Formula & Symmetry & System & Functional & Result \\
\hline
C$_{18}$H$_{30}$CoN$_8$O$_{10}$ & P$\bar{1}$ & - & r2SCAN+rVV10 shifted to the HSE06 gap & onset of direct absorption at 1 per μm 4.33 eV; computed onset above band gap 0.76 eV; onset of direct absorption at 10 per μm 4.46 eV; direct absorption at 589 nm 0.00 per μm; efficiency of an ideal solar cell 0.5 μm thick by direct absorption 0.2 % \\
Sc$_3$CSe$_2$ & Immm & - & r2SCAN meta-GGA & mean Bader charge (Sc) 1.68 e; mean Bader charge (C) -2.24 e; mean Bader charge (Se) -1.41 e \\
La2IrIn & Cmcm & 193Ir Mössbauer spectrum & r2SCAN meta-GGA & isomer shift against Ir metal (Ir) 3.02 mm/s \\
Ba$_3$Cu$_2$Ge$_4$ & C2/m & - & r2SCAN meta-GGA & states at the Fermi level per eV per atom of its element (Ba 5d) 0.69; states at the Fermi level per eV per atom of its element (Cu 3d) 0.20; states at the Fermi level per eV per atom of its element (Ge 4s) 0.020; states at the Fermi level per eV per atom of its element (Ge 4p) 0.72 \\
Sc$_2$MgFe & P4/mmm & - & r2SCAN meta-GGA & wavelength (dip in reflectance) 740 nm; reflectance (dip in reflectance) 51 % \\
SnVBr$_4$ & P2/m & - & r2SCAN+U+rVV10 shifted to the HSE06 gap & refractive index at 589 nm (nearly perpendicular to the bc plane) 2.19; refractive index at 589 nm (along b) 2.29; refractive index at 589 nm (at 8° from c) 2.36 \\
Y$_3$Fe$_8$Co & R$\bar{3}$m & - & r2SCAN + SOC & magnetic anisotropy constant -0.40 MJ/m³; magnetic anisotropy energy -0.052 meV per magnetic atom; spin magnetisation 1.18 T \\
Zr$_2$GeSi & P2$_1$/m & - & r2SCAN meta-GGA & nearest neighbours (Si–Si) 2.48 Å; nearest neighbours (Ge–Ge) 2.62 Å; nearest neighbours (Zr–Si) 2.73 Å \\
CaMg$_{30}$NiO$_{32}$ & P4/mmm & - & r2SCAN+U & formation energy -2.98 eV/atom \\
La3Mg2Pd3 & P63/mcm & - & r2SCAN meta-GGA & field gradient Vzz (La) -6.16 ×10²¹ V/m²; field gradient's asymmetry (La) 0.50; quadrupole coupling size (La) 30.7 MHz; highest NQR line (La) 6.41 MHz; field gradient Vzz (Mg) 0.04 ×10²¹ V/m²; field gradient Vzz (Pd) 12.3 ×10²¹ V/m² \\
Pd$_5$In$_2$Ge & Pbam & - & r2SCAN meta-GGA & mean interband ε2 from 800 to 2500 nm 46 \\
Sr3LaPt2 & C2/m & - & r2SCAN meta-GGA & volume 36.2 Å³/atom \\
V$_2$ZnGa & P4/mmm & - & r2SCAN meta-GGA & electrons per atom (filled shells, Ga 4p) 2.9; band centre from the Fermi level (filled shells, Ga 4p) -3.56 eV \\
Ra$_2$Os$_7$O$_{18}$ & P$\bar{1}$ & - & r2SCAN meta-GGA & states at the Fermi level per eV per atom of its element (Ra 6d) 0.038; states at the Fermi level per eV per atom of its element (Os 5d) 0.76; states at the Fermi level per eV per atom of its element (O 2p) 0.15 \\
Pd$_2$MnIn & P4/mmm & - & r2SCAN meta-GGA & nearest neighbours (Pd–In) 2.77 Å; nearest neighbours (Pd–Mn) 2.77 Å \\
NaSr$_2$OsO$_6$ & P$\bar{1}$ & - & r2SCAN meta-GGA & nearest neighbours (Os–O) 1.87 Å; nearest neighbours (Na–O) 2.25 Å; nearest neighbours (Sr–O) 2.50 Å \\